Computed values

gaseous BeS, name: beryllium monosulfide by binary-encounter-Bethe (BEB) theory on G0W0 levels//ωB97X-D3(BJ) (remark: not checked against measurements) => electron-impact ionization rate coefficient (Maxwellian electrons, kT = 2 eV) 6.3e-16 m³/s, electron-impact ionization rate coefficient (Maxwellian electrons, kT = 3 eV) 4e-15 m³/s, electron-impact ionization rate coefficient (Maxwellian electrons, kT = 5 eV) 1.9e-14 m³/s, electron-impact ionization rate coefficient (Maxwellian electrons, kT = 10 eV) 7.5e-14 m³/s
gaseous Ru(OAc), name: (acetato)ruthenium by binary-encounter-Bethe (BEB) theory on G0W0 levels//ωB97X-D3(BJ) (remark: not checked against measurements) => electron-impact ionization rate coefficient (Maxwellian electrons, kT = 2 eV) 8.2e-16 m³/s, electron-impact ionization rate coefficient (Maxwellian electrons, kT = 3 eV) 5.1e-15 m³/s, electron-impact ionization rate coefficient (Maxwellian electrons, kT = 5 eV) 2.7e-14 m³/s, electron-impact ionization rate coefficient (Maxwellian electrons, kT = 10 eV) 1.2e-13 m³/s
gaseous SbCl2(NiPr2), name: dichloro(diisopropylamido)antimony by binary-encounter-Bethe (BEB) theory on G0W0 levels//ωB97X-D3(BJ) (remark: not checked against measurements) => electron-impact ionization rate coefficient (Maxwellian electrons, kT = 2 eV) 7.8e-16 m³/s, electron-impact ionization rate coefficient (Maxwellian electrons, kT = 3 eV) 6.4e-15 m³/s, electron-impact ionization rate coefficient (Maxwellian electrons, kT = 5 eV) 4.2e-14 m³/s, electron-impact ionization rate coefficient (Maxwellian electrons, kT = 10 eV) 2.2e-13 m³/s
gaseous GeBr3, name: tribromogermyl radical by binary-encounter-Bethe (BEB) theory on G0W0 levels//ωB97X-D3(BJ) (remark: not checked against measurements) => electron-impact ionization rate coefficient (Maxwellian electrons, kT = 2 eV) 5.5e-16 m³/s, electron-impact ionization rate coefficient (Maxwellian electrons, kT = 3 eV) 4.5e-15 m³/s, electron-impact ionization rate coefficient (Maxwellian electrons, kT = 5 eV) 2.8e-14 m³/s, electron-impact ionization rate coefficient (Maxwellian electrons, kT = 10 eV) 1.3e-13 m³/s
gaseous Si(OMe)(OEt), name: ethoxo(methoxo)silicon by binary-encounter-Bethe (BEB) theory on G0W0 levels//ωB97X-D3(BJ) (remark: not checked against measurements) => electron-impact ionization rate coefficient (Maxwellian electrons, kT = 2 eV) 3.6e-16 m³/s, electron-impact ionization rate coefficient (Maxwellian electrons, kT = 3 eV) 2.9e-15 m³/s, electron-impact ionization rate coefficient (Maxwellian electrons, kT = 5 eV) 1.9e-14 m³/s, electron-impact ionization rate coefficient (Maxwellian electrons, kT = 10 eV) 1e-13 m³/s
gaseous Mo(PhEt)(CO), name: carbonyl(ethylbenzene)molybdenum by binary-encounter-Bethe (BEB) theory on G0W0 levels//ωB97X-D3(BJ) (remark: not checked against measurements) => electron-impact ionization rate coefficient (Maxwellian electrons, kT = 2 eV) 3.2e-15 m³/s, electron-impact ionization rate coefficient (Maxwellian electrons, kT = 3 eV) 1.5e-14 m³/s, electron-impact ionization rate coefficient (Maxwellian electrons, kT = 5 eV) 6.5e-14 m³/s, electron-impact ionization rate coefficient (Maxwellian electrons, kT = 10 eV) 2.6e-13 m³/s
gaseous Ru(vtms)(CO)4, name: tetracarbonyl(vinyltrimethylsilane)ruthenium by binary-encounter-Bethe (BEB) theory on Hartree-Fock orbitals with an ωB97M-V threshold (remark: not checked against measurements) => electron-impact ionization rate coefficient (Maxwellian electrons, kT = 2 eV) 7.4e-16 m³/s, electron-impact ionization rate coefficient (Maxwellian electrons, kT = 3 eV) 5.4e-15 m³/s, electron-impact ionization rate coefficient (Maxwellian electrons, kT = 5 eV) 3.5e-14 m³/s, electron-impact ionization rate coefficient (Maxwellian electrons, kT = 10 eV) 1.9e-13 m³/s
gaseous MoO2F2, name: difluorodioxomolybdenum by binary-encounter-Bethe (BEB) theory on G0W0 levels//ωB97X-D3(BJ) (remark: not checked against measurements) => electron-impact ionization rate coefficient (Maxwellian electrons, kT = 2 eV) 4.3e-17 m³/s, electron-impact ionization rate coefficient (Maxwellian electrons, kT = 3 eV) 6.1e-16 m³/s, electron-impact ionization rate coefficient (Maxwellian electrons, kT = 5 eV) 6e-15 m³/s, electron-impact ionization rate coefficient (Maxwellian electrons, kT = 10 eV) 4.3e-14 m³/s
gaseous TiHF2, name: difluorohydridotitanium by binary-encounter-Bethe (BEB) theory on G0W0 levels//ωB97X-D3(BJ) (remark: not checked against measurements) => electron-impact ionization rate coefficient (Maxwellian electrons, kT = 2 eV) 1e-16 m³/s, electron-impact ionization rate coefficient (Maxwellian electrons, kT = 3 eV) 8.9e-16 m³/s, electron-impact ionization rate coefficient (Maxwellian electrons, kT = 5 eV) 6.4e-15 m³/s, electron-impact ionization rate coefficient (Maxwellian electrons, kT = 10 eV) 3.6e-14 m³/s
gaseous PdH2, name: palladium dihydride by binary-encounter-Bethe (BEB) theory on G0W0 levels//ωB97X-D3(BJ) (remark: not checked against measurements; a species has a lower, rearranged form) => electron-impact ionization rate coefficient (Maxwellian electrons, kT = 2 eV) 2.8e-16 m³/s, electron-impact ionization rate coefficient (Maxwellian electrons, kT = 3 eV) 2.1e-15 m³/s, electron-impact ionization rate coefficient (Maxwellian electrons, kT = 5 eV) 1.2e-14 m³/s, electron-impact ionization rate coefficient (Maxwellian electrons, kT = 10 eV) 5.6e-14 m³/s
gaseous AlMe2(NH2), name: amidodimethylaluminium by binary-encounter-Bethe (BEB) theory on G0W0 levels//ωB97X-D3(BJ) (remark: not checked against measurements) => electron-impact ionization rate coefficient (Maxwellian electrons, kT = 2 eV) 3.3e-16 m³/s, electron-impact ionization rate coefficient (Maxwellian electrons, kT = 3 eV) 2.7e-15 m³/s, electron-impact ionization rate coefficient (Maxwellian electrons, kT = 5 eV) 1.8e-14 m³/s, electron-impact ionization rate coefficient (Maxwellian electrons, kT = 10 eV) 9.1e-14 m³/s
gaseous TaCl3(OEt), name: trichloro(ethoxo)tantalum by binary-encounter-Bethe (BEB) theory on G0W0 levels//ωB97X-D3(BJ) (remark: not checked against measurements) => electron-impact ionization rate coefficient (Maxwellian electrons, kT = 2 eV) 6.6e-16 m³/s, electron-impact ionization rate coefficient (Maxwellian electrons, kT = 3 eV) 4.8e-15 m³/s, electron-impact ionization rate coefficient (Maxwellian electrons, kT = 5 eV) 3.1e-14 m³/s, electron-impact ionization rate coefficient (Maxwellian electrons, kT = 10 eV) 1.6e-13 m³/s
gaseous Mg(NCO)2, name: bis(isocyanato)magnesium by binary-encounter-Bethe (BEB) theory on G0W0 levels//ωB97X-D3(BJ) (remark: not checked against measurements) => electron-impact ionization rate coefficient (Maxwellian electrons, kT = 2 eV) 1.9e-16 m³/s, electron-impact ionization rate coefficient (Maxwellian electrons, kT = 3 eV) 1.8e-15 m³/s, electron-impact ionization rate coefficient (Maxwellian electrons, kT = 5 eV) 1.3e-14 m³/s, electron-impact ionization rate coefficient (Maxwellian electrons, kT = 10 eV) 7.2e-14 m³/s
gaseous Cr(CO)5(PH3), name: pentacarbonyl(phosphine)chromium by binary-encounter-Bethe (BEB) theory on G0W0 levels//ωB97X-D3(BJ) (remark: not checked against measurements) => electron-impact ionization rate coefficient (Maxwellian electrons, kT = 2 eV) 8.1e-16 m³/s, electron-impact ionization rate coefficient (Maxwellian electrons, kT = 3 eV) 5e-15 m³/s, electron-impact ionization rate coefficient (Maxwellian electrons, kT = 5 eV) 2.9e-14 m³/s, electron-impact ionization rate coefficient (Maxwellian electrons, kT = 10 eV) 1.5e-13 m³/s
gaseous TaClBr, name: bromochlorotantalum by binary-encounter-Bethe (BEB) theory on Hartree-Fock orbitals with an ωB97M-V threshold (remark: not checked against measurements; a ground state's spin is unsure) => electron-impact ionization rate coefficient (Maxwellian electrons, kT = 2 eV) 6.5e-16 m³/s, electron-impact ionization rate coefficient (Maxwellian electrons, kT = 3 eV) 4.2e-15 m³/s, electron-impact ionization rate coefficient (Maxwellian electrons, kT = 5 eV) 2.3e-14 m³/s
gaseous WF3Cl3, name: trichlorotrifluorotungsten by binary-encounter-Bethe (BEB) theory on G0W0 levels//ωB97X-D3(BJ) (remark: not checked against measurements) => electron-impact ionization rate coefficient (Maxwellian electrons, kT = 2 eV) 1.7e-16 m³/s, electron-impact ionization rate coefficient (Maxwellian electrons, kT = 3 eV) 1.9e-15 m³/s, electron-impact ionization rate coefficient (Maxwellian electrons, kT = 5 eV) 1.6e-14 m³/s, electron-impact ionization rate coefficient (Maxwellian electrons, kT = 10 eV) 9.9e-14 m³/s
gaseous Ir(iPr-amd)(C2H4), name: (N,N'-diisopropylacetamidinato)(ethylene)iridium by binary-encounter-Bethe (BEB) theory on Hartree-Fock orbitals with an ωB97M-V threshold (remark: not checked against measurements) => electron-impact ionization rate coefficient (Maxwellian electrons, kT = 2 eV) 2e-15 m³/s, electron-impact ionization rate coefficient (Maxwellian electrons, kT = 3 eV) 1.1e-14 m³/s, electron-impact ionization rate coefficient (Maxwellian electrons, kT = 5 eV) 5.6e-14 m³/s, electron-impact ionization rate coefficient (Maxwellian electrons, kT = 10 eV) 2.7e-13 m³/s
gaseous MoCp2Br, name: bromobis(cyclopentadienyl)molybdenum by binary-encounter-Bethe (BEB) theory on G0W0 levels//ωB97X-D3(BJ) (remark: not checked against measurements) => electron-impact ionization rate coefficient (Maxwellian electrons, kT = 2 eV) 2.9e-15 m³/s, electron-impact ionization rate coefficient (Maxwellian electrons, kT = 3 eV) 1.5e-14 m³/s, electron-impact ionization rate coefficient (Maxwellian electrons, kT = 5 eV) 7.2e-14 m³/s, electron-impact ionization rate coefficient (Maxwellian electrons, kT = 10 eV) 3e-13 m³/s
gaseous Ni(dmap), name: (1-dimethylamino-2-propoxo)nickel by binary-encounter-Bethe (BEB) theory on G0W0 levels//ωB97X-D3(BJ) (remark: not checked against measurements) => electron-impact ionization rate coefficient (Maxwellian electrons, kT = 2 eV) 1.1e-15 m³/s, electron-impact ionization rate coefficient (Maxwellian electrons, kT = 3 eV) 6.6e-15 m³/s, electron-impact ionization rate coefficient (Maxwellian electrons, kT = 5 eV) 3.5e-14 m³/s, electron-impact ionization rate coefficient (Maxwellian electrons, kT = 10 eV) 1.6e-13 m³/s
gaseous Zn(OH), name: hydroxozinc by binary-encounter-Bethe (BEB) theory on G0W0 levels//ωB97X-D3(BJ) (remark: not checked against measurements) => electron-impact ionization rate coefficient (Maxwellian electrons, kT = 2 eV) 2.3e-16 m³/s, electron-impact ionization rate coefficient (Maxwellian electrons, kT = 3 eV) 1.5e-15 m³/s, electron-impact ionization rate coefficient (Maxwellian electrons, kT = 5 eV) 8.4e-15 m³/s, electron-impact ionization rate coefficient (Maxwellian electrons, kT = 10 eV) 3.9e-14 m³/s
gaseous SiF3(NiPr2), name: (diisopropylamino)trifluorosilane by binary-encounter-Bethe (BEB) theory on G0W0 levels//ωB97X-D3(BJ) (remark: not checked against measurements) => electron-impact ionization rate coefficient (Maxwellian electrons, kT = 2 eV) 3e-16 m³/s, electron-impact ionization rate coefficient (Maxwellian electrons, kT = 3 eV) 2.9e-15 m³/s, electron-impact ionization rate coefficient (Maxwellian electrons, kT = 5 eV) 2.3e-14 m³/s, electron-impact ionization rate coefficient (Maxwellian electrons, kT = 10 eV) 1.4e-13 m³/s
gaseous MoCl4(OH), name: tetrachloro(hydroxo)molybdenum by binary-encounter-Bethe (BEB) theory on G0W0 levels//ωB97X-D3(BJ) (remark: not checked against measurements) => electron-impact ionization rate coefficient (Maxwellian electrons, kT = 2 eV) 4e-16 m³/s, electron-impact ionization rate coefficient (Maxwellian electrons, kT = 3 eV) 3.8e-15 m³/s, electron-impact ionization rate coefficient (Maxwellian electrons, kT = 5 eV) 2.7e-14 m³/s, electron-impact ionization rate coefficient (Maxwellian electrons, kT = 10 eV) 1.4e-13 m³/s
gaseous Nb(O)H(OiPr)2, name: hydridodiisopropoxooxoniobium by binary-encounter-Bethe (BEB) theory on G0W0 levels//ωB97X-D3(BJ) (remark: not checked against measurements) => electron-impact ionization rate coefficient (Maxwellian electrons, kT = 2 eV) 4.2e-16 m³/s, electron-impact ionization rate coefficient (Maxwellian electrons, kT = 3 eV) 4.1e-15 m³/s, electron-impact ionization rate coefficient (Maxwellian electrons, kT = 5 eV) 3.1e-14 m³/s, electron-impact ionization rate coefficient (Maxwellian electrons, kT = 10 eV) 1.7e-13 m³/s
gaseous Y(iPr)Cl2, name: dichloro(isopropyl)yttrium by binary-encounter-Bethe (BEB) theory on G0W0 levels//ωB97X-D3(BJ) (remark: not checked against measurements) => electron-impact ionization rate coefficient (Maxwellian electrons, kT = 2 eV) 6.7e-16 m³/s, electron-impact ionization rate coefficient (Maxwellian electrons, kT = 3 eV) 5.1e-15 m³/s, electron-impact ionization rate coefficient (Maxwellian electrons, kT = 5 eV) 3.2e-14 m³/s, electron-impact ionization rate coefficient (Maxwellian electrons, kT = 10 eV) 1.6e-13 m³/s